| crystal | symmetry | method | atomic volume [Å^3/atom] |
|---|---|---|---|
| CaAs₂O₆ | P3̄1m | r2SCAN+rVV10 | 11.4 |